First-principles data

Task: estimate the PBE+D3(BJ) result for Pt₄S₃Se₅ [P3m1] (-1.6% (0001) biaxial strain).
Answer: lattice constant a 3.641 Å, lattice constant c 19.43 Å, density 9.463 g/cm³, mean distance to the nearest neighbour 2.457 Å, shortest distance from S to its first shell of neighbours 2.419 Å and longest distance from S to its first shell of neighbours 2.420 Å